First-principles data

At the PBEsol+DMFT level, TiTa2Ge2Si4 (C222) shows a largest lasting moment of a d shell in the paramagnet of 0.099 μB, a largest instantaneous moment of a d shell of 1.631 μB and a mass enhancement of the quasiparticles of 1.037.
According to PBEsol+DMFT, Fe2Ni2Tl (R-3m) has a largest lasting moment of a d shell in the paramagnet of 2.510 μB and a largest instantaneous moment of a d shell of 2.730 μB.
At the PBEsol+DMFT level, Ba2TiNbO6 (Fm-3m) (at a pressure of 2 GPa) shows a largest lasting moment of a d shell in the paramagnet of 0.148 μB, a largest instantaneous moment of a d shell of 1.426 μB and a mass enhancement of the quasiparticles of 1.250.
At the PBEsol+DMFT level, ordered NbGe0.25Sn0.75 (P-43m) shows a largest lasting moment of a d shell in the paramagnet of 0.452 μB, a largest instantaneous moment of a d shell of 1.852 μB and a mass enhancement of the quasiparticles of 1.327.
At the PBEsol+DMFT level, CrNi5 (Cmmm) shows a largest lasting moment of a d shell in the paramagnet of 2.303 μB and a largest instantaneous moment of a d shell of 2.971 μB.
At the PBEsol+DMFT level, KNbS2 (P-6m2) shows a largest lasting moment of a d shell in the paramagnet of 0.000 μB and a largest instantaneous moment of a d shell of 1.659 μB.
According to PBEsol+DMFT, InCdVBr6 (P312) (on the lattice of InMnVBr6) has a largest lasting moment of a d shell in the paramagnet of 3.025 μB and a largest instantaneous moment of a d shell of 3.158 μB.
At the PBEsol+DMFT level, ordered RbVBr0.5Cl2.5 (Amm2) (remark: not the ground state) shows a largest lasting moment of a d shell in the paramagnet of 2.914 μB and a largest instantaneous moment of a d shell of 3.007 μB.
At the PBEsol+DMFT level, V2Ir3Sn (P4/mmm) shows a largest lasting moment of a d shell in the paramagnet of 0.365 μB, a largest instantaneous moment of a d shell of 1.878 μB and a mass enhancement of the quasiparticles of 1.278.
According to PBEsol+DMFT, Hf2V2C3N (Pmmm) has a largest lasting moment of a d shell in the paramagnet of 0.199 μB, a largest instantaneous moment of a d shell of 1.777 μB and a mass enhancement of the quasiparticles of 1.247.
At the PBEsol+DMFT level, Hf2SnVO8 (Cmm2) shows a largest lasting moment of a d shell in the paramagnet of 1.002 μB and a largest instantaneous moment of a d shell of 1.524 μB.
According to PBEsol+DMFT, CoNiGaHg (Pmmm) has a largest lasting moment of a d shell in the paramagnet of 0.354 μB, a largest instantaneous moment of a d shell of 1.435 μB and a mass enhancement of the quasiparticles of 1.615.
According to PBEsol+DMFT, Ba2RuZnO6 (Fm-3m) (ε_[111] = +2%, uniaxial) (remark: not the ground state) has a largest lasting moment of a d shell in the paramagnet of 1.350 μB, a largest instantaneous moment of a d shell of 2.063 μB and a mass enhancement of the quasiparticles of 2.056.
According to PBEsol+DMFT, CoHgC4N4Se3S (P1) has a largest lasting moment of a d shell in the paramagnet of 2.744 μB and a largest instantaneous moment of a d shell of 2.807 μB.
According to PBEsol+DMFT, Co3PdN (Pm-3m) has a largest lasting moment of a d shell in the paramagnet of 1.092 μB, a largest instantaneous moment of a d shell of 1.703 μB and a mass enhancement of the quasiparticles of 3.244.
At the PBEsol+DMFT level, Ir2MnGa (P4/mmm) shows a largest lasting moment of a d shell in the paramagnet of 3.770 μB and a largest instantaneous moment of a d shell of 3.904 μB.
At the PBEsol+DMFT level, CoNi3Mn2 (P2/m) (constrained to the CoNi3Al2 lattice) shows a largest lasting moment of a d shell in the paramagnet of 3.408 μB and a largest instantaneous moment of a d shell of 3.591 μB.
According to PBEsol+DMFT, Ti2S (P63/mmc) (constrained to the Zr2S lattice) has a largest lasting moment of a d shell in the paramagnet of 0.240 μB, a largest instantaneous moment of a d shell of 1.672 μB and a mass enhancement of the quasiparticles of 1.344.
At the PBEsol+DMFT level, V5Al (Cmmm) shows a largest lasting moment of a d shell in the paramagnet of 0.398 μB, a largest instantaneous moment of a d shell of 1.958 μB and a mass enhancement of the quasiparticles of 1.331.
According to PBEsol+DMFT, L12 Ni3Si has a largest lasting moment of a d shell in the paramagnet of 0.071 μB, a largest instantaneous moment of a d shell of 1.002 μB and a mass enhancement of the quasiparticles of 1.479.
According to PBEsol+DMFT, ReNiPdSe6 (P312) has a largest lasting moment of a d shell in the paramagnet of 0.140 μB, a largest instantaneous moment of a d shell of 1.085 μB and a mass enhancement of the quasiparticles of 1.062.
At the PBEsol+DMFT level, W2CrSe4Te2 (P3m1) (remark: not the ground state) shows a largest lasting moment of a d shell in the paramagnet of 0.252 μB and a largest instantaneous moment of a d shell of 2.128 μB.
According to PBEsol+DMFT, CoIrAg (I4mm) (constrained to the CoNiAg lattice) has a largest lasting moment of a d shell in the paramagnet of 0.577 μB, a largest instantaneous moment of a d shell of 1.567 μB and a mass enhancement of the quasiparticles of 1.537.
At the PBEsol+DMFT level, NiGa2S4 (C2/m) (ε_[010] = -3%, uniaxial) shows a largest lasting moment of a d shell in the paramagnet of 1.759 μB and a largest instantaneous moment of a d shell of 1.839 μB.